molybdenum (Im-3m), Ni_Mo + O_i defect complex, supercell with 108 lattice sites
functional: PBEsol on rescaled r2SCAN geometries
remark: not checked against measurements; the interaction reaches far, so further shells and periodic images may matter
binding energy of the lowest-energy configuration found (positive = attractive): 1.162 eV

Cs adatom on a free-standing GaS monolayer containing a single top-layer S vacancy
functional: rev-vdW-DF2 on r2SCAN+rVV10 geometries
remark: the same calculation in r2SCAN+rVV10 missed its lab check
binding energy at the most stable site, relative to the free atom (positive = bound): 2.28 eV
energy at the penetration transition state, referenced to the free atom: 2.43 eV
energy change from an adatom on the pristine sheet to the most stable site: -0.93 eV
energy at the top of the pass-through path measured from the adatom state on the pristine monolayer: 3.78 eV

Al (Fm-3m), Si-O pair (Si on Al's site and interstitial O), 108-site supercell, 4.41 Å apart, sharing 1 host neighbour, O beside 4 Al
functional: RPBE on rescaled r2SCAN geometries
remark: not checked against measurements
binding energy Eb (positive values indicate an attractive interaction): -0.006 eV

one Pt atom on free-standing pristine monolayer 1H-WSe₂, at 6% biaxial tension
functional: r2SCAN+rVV10
remark: this method missed its lab check
binding energy at the most stable site, relative to the free atom (positive = bound): 4.21 eV
energy at the penetration transition state, referenced to the free atom: -2.92 eV
ΔE at the most stable site vs. bulk Pt: 1.90 eV
ETS for penetration vs. bulk Pt: 3.19 eV

isolated Cs atom on substrate-free 1T-TiS₂ single layer with a cross-layer S vacancy pair on nearest-neighbour top and bottom sites
functional: rev-vdW-DF2 on r2SCAN+rVV10 geometries
remark: the same calculation in r2SCAN+rVV10 missed its lab check; the empty opening is metastable
binding energy at the most stable site, relative to the free atom (positive = bound): 3.14 eV
energy at the penetration transition state, referenced to the free atom: -0.04 eV
energy change from an adatom on the pristine sheet to the most stable site: 0.26 eV
energy at the top of the pass-through path measured from the adatom state on the pristine monolayer: 3.36 eV

copper dialuminide (I4/mcm), Si_Cu + C_i defect complex, theta phase, supercell of 96 atoms when defect-free
functional: RPBE on rescaled r2SCAN geometries
remark: not checked against measurements; the lone Si has another site of nearly the same energy; may not be converged with the k-mesh
binding energy of the lowest-energy configuration found (positive = attractive): -0.007 eV

copper (Fm-3m), Co_Cu–S_Cu defect pair, 108-site cell, d_pair = 4.39 Å, site-to-site distance 4.37 Å, 2 host neighbors in common
functional: RPBE on rescaled r2SCAN geometries
remark: the same calculation in r2SCAN missed its lab check on indium's pairs in Cu and Ag
binding energy Eb (positive values indicate an attractive interaction): 0.030 eV

one N atom on suspended single-layer 1H-MoS₂ with one upper-face S replaced by O
functional: HSE06-D3(BJ) on r2SCAN+rVV10 geometries
remark: barely checked against measurements
binding energy at the most stable site (relative to the free atom, positive if bound): 1.19 eV

ruthenium monoaluminide (Pm-3m), F-O complex (off-center substitutional F at the Ru site, interstitial O), CsCl type structure, 108-site supercell, 4.54 Å apart, sharing no host neighbours, F beside 2 Al, O beside 2 Al and 4 Ru
functional: PBEsol on rescaled r2SCAN geometries
remark: not checked against measurements; may include binding to the vacancy beside F; may not be converged with the k-mesh
binding energy Eb (positive values indicate an attractive interaction): 0.051 eV

atomic silicon (one atom) on free-standing pristine ML 1H-WS₂
functional: r2SCAN+rVV10
remark: barely checked against measurements; a lower state that displaces an atom of the sheet isn't counted
binding energy at the most stable site (relative to the free atom, positive if bound): 1.33 eV

one Zn atom on suspended single-layer 1H-MoSe₂ with one O substituting for Se on the upper side
functional: RPBE on r2SCAN+rVV10 geometries
remark: the same calculation in r2SCAN+rVV10 missed its lab check
binding energy at the most stable site, relative to the free atom (positive = bound): -0.21 eV
energy at the penetration transition state, referenced to the free atom: 4.28 eV
energy change from an adatom on the pristine sheet to the most stable site: 0.07 eV
energy at the top of the pass-through path measured from the adatom state on the pristine monolayer: 4.14 eV

lone hafnium atom on a free-standing one-layer 1T-HfSe₂ membrane with one missing Se atom in the top face
functional: RPBE on r2SCAN+rVV10 geometries
remark: the same calculation in r2SCAN+rVV10 missed its lab check; a site away from the opening is lower
binding energy at the most stable site, relative to the free atom (positive = bound): 4.15 eV
energy change from an adatom on the pristine sheet to the most stable site: -0.15 eV

one Si atom on free-standing graphene with one N_4V_2 centre (a divacancy whose 4 rim atoms are N)
functional: r2SCAN+rVV10
remark: barely checked against measurements
binding energy at the most stable site (relative to the free atom, positive if bound): 6.83 eV
deepest-site energy with respect to the adsorbed atom on the undefected layer: -6.26 eV

isolated Pb atom on substrate-free 1T-PtSe₂ single layer with a cross-layer Se vacancy pair on nearest-neighbour top and bottom sites
functional: rev-vdW-DF2 on r2SCAN+rVV10 geometries
remark: the same calculation in r2SCAN+rVV10 missed its lab check; may not be converged
binding energy at the most stable site, relative to the free atom (positive = bound): 4.00 eV
energy at the penetration transition state, referenced to the free atom: -2.65 eV
energy change from an adatom on the pristine sheet to the most stable site: -2.34 eV
energy at the top of the pass-through path measured from the adatom state on the pristine monolayer: -1.00 eV

individual Ga atom on a free-standing 1H-WSe₂ membrane with a defect cut from its upper face by removing one W and three Se atoms bonded to it
functional: RPBE on r2SCAN+rVV10 geometries
remark: the same calculation in r2SCAN+rVV10 missed its lab check
binding energy at the most stable site, relative to the free atom (positive = bound): 2.32 eV
energy at the penetration transition state, referenced to the free atom: -1.41 eV
energy change from an adatom on the pristine sheet to the most stable site: -1.85 eV
energy at the top of the pass-through path measured from the adatom state on the pristine monolayer: -0.94 eV

C-graphene system (single atom, defect-free sheet, no substrate)
functional: RPBE-D3(0) on r2SCAN+rVV10 geometries
remark: barely checked against measurements
binding energy at the most stable site (relative to the free atom, positive if bound): 1.13 eV

iridium (Fm-3m), Cu-O complex (substitutional Cu and off-center substitutional O on two Ir sites), supercell with 108 lattice sites
functional: PBEsol on rescaled r2SCAN geometries
remark: the same calculation in r2SCAN missed its lab check on indium's pairs in Cu and Ag; may include binding to the vacancy beside O
binding energy of the lowest-energy configuration found (positive = attractive): 0.221 eV

lone lead atom on a free-standing one-layer 1T-TiS₂ membrane with one missing S atom in the top face
functional: HSE06+rVV10 on r2SCAN+rVV10 geometries
remark: the same calculation in r2SCAN+rVV10 missed its lab check
binding energy at the most stable site, relative to the free atom (positive = bound): 3.06 eV
energy at the penetration transition state, referenced to the free atom: 0.49 eV
energy change from an adatom on the pristine sheet to the most stable site: -0.04 eV
energy at the top of the pass-through path measured from the adatom state on the pristine monolayer: 3.51 eV

lone strontium atom on a free-standing one-layer 1T-HfS₂ membrane with one missing S atom in the top face
functional: HSE06+rVV10 on r2SCAN+rVV10 geometries
remark: the same calculation in r2SCAN+rVV10 missed its lab check
binding energy at the most stable site, relative to the free atom (positive = bound): 3.41 eV
energy change from an adatom on the pristine sheet to the most stable site: -0.09 eV

Ru (P63/mmc), Ti-F pair (Ti on Ru's site and F off-centre on a vacant Ru site), 96-site supercell, 3.44 Å apart, on lattice sites 3.79 Å apart, sharing 2 host neighbours, F beside 3 Ru
functional: DFT (r2SCAN)
remark: this method missed its lab check on indium's pairs in Cu and Ag; may include binding to the vacancy beside F; the interaction reaches far, so further shells and periodic images may matter
binding energy Eb (positive values indicate an attractive interaction): -0.072 eV

Ga adatom on free-standing 1H-MoSe₂ monolayer with a MoSe_6 vacancy, one Mo removed with all six nearest Se
functional: r2SCAN+rVV10
remark: this method missed its lab check; the empty opening is metastable
binding energy at the most stable site, relative to the free atom (positive = bound): 5.50 eV
ΔE at the most stable site vs. bulk Ga: -2.47 eV
energy change from an adatom on the pristine sheet to the most stable site: -4.25 eV

one Hf atom on suspended single-layer 1H-MoTe₂ with one O substituting for Te on the upper side
functional: rev-vdW-DF2 on r2SCAN+rVV10 geometries
remark: the same calculation in r2SCAN+rVV10 missed its lab check; the atom pulls one of the sheet's from its place
binding energy at the most stable site, relative to the free atom (positive = bound): 5.76 eV
energy change from an adatom on the pristine sheet to the most stable site: -3.91 eV

one Se atom on isolated single-layer h-BN with a tetravacancy of one N and its three neighbours, functionalized with 6 H atoms, one on each rim atom
functional: RPBE-D3(0) on r2SCAN+rVV10 geometries
remark: barely checked against measurements
binding energy at the most stable site (relative to the free atom, positive if bound): 0.68 eV
deepest-site energy with respect to the adsorbed atom on the undefected layer: -0.27 eV

lone Pb atom on free-standing trigonal-prismatic (1H) monolayer MoS₂ with two O replacing the stacked S pair of one column
functional: RPBE on r2SCAN+rVV10 geometries
remark: the same calculation in r2SCAN+rVV10 missed its lab check
binding energy at the most stable site, relative to the free atom (positive = bound): 0.60 eV
energy at the penetration transition state, referenced to the free atom: 6.76 eV
energy change from an adatom on the pristine sheet to the most stable site: -0.01 eV
energy at the top of the pass-through path measured from the adatom state on the pristine monolayer: 7.35 eV